formula	case	method	remark	result
2H-WSe2:V (P63/mmc, 12.5% W-site substitution, [V] = 2.0×10²¹ cm⁻³)	layered bulk crystal, periodic neutral dopants, pristine r2SCAN+rVV10 cell, no SOC	r2SCAN on r2SCAN+rVV10 geometries	the same calculation in HSE06 missed its lab check	calculated change in the band gap (undoped host with as many holes in jellium) 0.015 eV
CdTe (space group F-43m) doped with 9.0×10²⁰ cm⁻³ Li occupying 6.25% of the Cd sublattice	periodic doping, neutral charge state, lattice vectors held at pristine r2SCAN+rVV10 values, SOC off	DFT-r2SCAN	the same calculation in HSE06 missed its lab check	calculated change in the band gap (undoped host with as many holes in jellium) 0.028 eV; rise of the absorption edge (undoped host with as many holes in jellium) 0.413 eV; optical effective mass (undoped host with as many holes in jellium) 0.644 m_e; unscreened plasma energy (undoped host with as many holes in jellium) 1.39 eV
InSb (space group F-43m) doped with 4.5×10²⁰ cm⁻³ C occupying 3.12% of the Sb sublattice	periodic doping, neutral charge state, lattice vectors held at pristine r2SCAN+rVV10 values, SOC off	LAK on r2SCAN geometries	the same calculation in HSE06 missed its lab check	calculated change in the band gap (undoped host with as many holes in jellium) -0.002 eV; rise of the absorption edge (undoped host with as many holes in jellium) 0.397 eV; optical effective mass (undoped host with as many holes in jellium) 0.381 m_e; unscreened plasma energy (undoped host with as many holes in jellium) 1.28 eV
InN (P63mc) with Se on 2.78% of the N sites (8.9×10²⁰ cm⁻³)	periodic array of neutral dopants, at the undoped r2SCAN lattice, no spin-orbit coupling	TASK on r2SCAN geometries	the same calculation in HSE06 missed its lab check	calculated change in the band gap (undoped host with as many electrons in jellium) -0.047 eV; rise of the absorption edge (undoped host with as many electrons in jellium) 1.662 eV; optical effective mass (undoped host with as many electrons in jellium) 0.391 m_e; unscreened plasma energy (undoped host with as many electrons in jellium) 1.77 eV
CdTe (space group F-43m) doped with 2.3×10²⁰ cm⁻³ N occupying 1.56% of the Te sublattice	periodic doping, neutral charge state, lattice vectors held at pristine r2SCAN+rVV10 values, SOC off	LAK on r2SCAN geometries	the same calculation in HSE06 missed its lab check	calculated change in the band gap (undoped host with as many holes in jellium) 0.003 eV; rise of the absorption edge (undoped host with as many holes in jellium) 0.167 eV; optical effective mass (undoped host with as many holes in jellium) 0.605 m_e; unscreened plasma energy (undoped host with as many holes in jellium) 0.717 eV
AlAs (F-43m) with Be on 1.56% of the Al sites (3.4×10²⁰ cm⁻³)	periodic array of neutral dopants, at the undoped r2SCAN lattice, no spin-orbit coupling	LAK on r2SCAN geometries	the same calculation in HSE06 missed its lab check	calculated change in the band gap (undoped host with as many holes in jellium) 0.011 eV; optical effective mass (undoped host with as many holes in jellium) 0.554 m_e; unscreened plasma energy (undoped host with as many holes in jellium) 0.922 eV
cubic ZnS (F-43m) with Br at 6.25% of the S positions and a dopant density of 1.6 × 10²¹ /cm³	periodic dopants in the neutral charge state, lattice vectors of the r2SCAN-relaxed undoped host, spin-orbit effects omitted	DFT-r2SCAN	the same calculation in HSE06 missed its lab check	calculated change in the band gap (undoped host with as many electrons in jellium) -0.031 eV
4H-SiC (P63mc) with Be on 2.78% of the Si sites (1.3×10²¹ cm⁻³)	periodic array of neutral dopants, site beside 4 C (hexagonal), at the undoped r2SCAN lattice, site symmetry 3m, no spin-orbit coupling	LAK on r2SCAN geometries	the same calculation in HSE06 missed its lab check; another form is close in energy, and other methods may prefer it	calculated change in the band gap (undoped host with as many holes in jellium) 0.068 eV; optical effective mass (undoped host with as many holes in jellium) 1.13 m_e; unscreened plasma energy (undoped host with as many holes in jellium) 1.81 eV
InSb (space group F-43m) doped with 9.0×10²⁰ cm⁻³ Mg occupying 6.25% of the In sublattice	periodic doping, neutral charge state, lattice vectors held at pristine r2SCAN+rVV10 values, SOC off	TASK on r2SCAN geometries	the same calculation in HSE06 missed its lab check	calculated change in the band gap (undoped host with as many holes in jellium) 0.007 eV; rise of the absorption edge (undoped host with as many holes in jellium) 0.629 eV; optical effective mass (undoped host with as many holes in jellium) 0.390 m_e; unscreened plasma energy (undoped host with as many holes in jellium) 1.79 eV
InSb (space group F-43m) doped with 9.0×10²⁰ cm⁻³ S occupying 6.25% of the Sb sublattice	periodic doping, neutral charge state, lattice vectors held at pristine r2SCAN+rVV10 values, SOC off	LAK on r2SCAN geometries	the same calculation in HSE06 missed its lab check	calculated change in the band gap (undoped host with as many electrons in jellium) -0.010 eV
ZnSe (space group F-43m) doped with 3.4×10²⁰ cm⁻³ Al occupying 1.56% of the Zn sublattice	periodic dopants in the neutral charge state, lattice vectors of the r2SCAN-relaxed undoped host, spin-orbit effects omitted	LAK on r2SCAN geometries	the same calculation in HSE06 missed its lab check	calculated change in the band gap (undoped host with as many electrons in jellium) -0.003 eV; rise of the absorption edge (undoped host with as many electrons in jellium) 0.874 eV; optical effective mass (undoped host with as many electrons in jellium) 0.312 m_e; unscreened plasma energy (undoped host with as many electrons in jellium) 1.23 eV
Zn2SnO4 (P4122) doped to 1.5×10²¹ cm⁻³ with Si on the Zn sublattice (6.25% of sites)	uncharged dopants in a regular array, each next to 4 oxygen atoms, r2SCAN lattice as before doping, point symmetry 2 at the dopant, SOC ignored	DFT-r2SCAN	the same calculation in HSE06 missed its lab check; another form is close in energy, and other methods may prefer it	calculated change in the band gap (undoped host with as many electrons in jellium) -0.042 eV; rise of the absorption edge (undoped host with as many electrons in jellium) 1.892 eV; optical effective mass (undoped host with as many electrons in jellium) 0.586 m_e; unscreened plasma energy (undoped host with as many electrons in jellium) 2.70 eV
P-4m2 Si3Ge with 3.8×10²⁰ Bi atoms/cm³ occupying 3.12% of the Ge positions	ordered alloy, periodically repeated neutral dopants, lattice constants fixed at the undoped r2SCAN values, no SOC	DFT-r2SCAN	the same calculation in HSE06 missed its lab check	calculated change in the band gap (undoped host with as many electrons in jellium) 0.000 eV
cubic BN (F-43m) with Sn at 3.12% of the B positions and a dopant density of 2.7 × 10²¹ /cm³	periodic dopants in the neutral charge state, lattice vectors of the r2SCAN-relaxed undoped host, spin-orbit effects omitted	HSE06 on r2SCAN geometries	this method missed its lab check	calculated change in the band gap (undoped host with as many electrons in jellium) -0.117 eV; optical effective mass (undoped host with as many electrons in jellium) 0.420 m_e; unscreened plasma energy (undoped host with as many electrons in jellium) 2.95 eV
2H-MoSe2 (P63/mmc) with a substitutional Zr_Mo density of 6.7×10²⁰ cm⁻³ (4.17% of the Mo sublattice)	layered bulk crystal, periodic neutral dopants, pristine r2SCAN+rVV10 cell, no SOC	r2SCAN on r2SCAN+rVV10 geometries	the same calculation in HSE06 missed its lab check	calculated change in the band gap (undoped host with as many holes in jellium) 0.014 eV
BAs (space group F-43m) doped with 5.7×10²⁰ cm⁻³ S occupying 1.56% of the As sublattice	periodic dopants in the neutral charge state, lattice vectors of the r2SCAN-relaxed undoped host, spin-orbit effects omitted	LAK on r2SCAN geometries	the same calculation in HSE06 missed its lab check	calculated change in the band gap (undoped host with as many electrons in jellium) -0.004 eV; optical effective mass (undoped host with as many electrons in jellium) 0.335 m_e; unscreened plasma energy (undoped host with as many electrons in jellium) 1.53 eV